Simulation summary

Formula & Space group & Case & Theory & Remark & Result \\
\hline
As2Cs2In2O & C2/m & - & HSEsol & - & calculated band gap 1.6 eV \\
Rb2K4Tl2SeCl7 & C2/m & close pair & r²SCAN & - & interaction energy of the pair (negative for attraction) -0.611 eV \\
Ga2Mg4Sr(100) slab & Cmmm & slab thickness = 4.5 Å & HISS & doubtful & density of states within about 0.2 eV of the Fermi level 0.468 states/eV per atom \\
In4Sn5(010) slab & C2/m & slab thickness = 4.8 Å & GGA-PBEsol & - & density of states within about 0.2 eV of the Fermi level 0.411 states/eV per atom \\